Computed values

[TASK] oxygen vacancy (V_O) close to the interface of arsenic-terminated GaAs(001) with Al2O3, 4.7 Å from the upper As-terminated (001) face of GaAs, interface 1, into amorphous Al2O3, 2 Al bonded (remark: one site in one model; shallow levels aren't counted): stable charge across the gap of GaAs = 0.00 e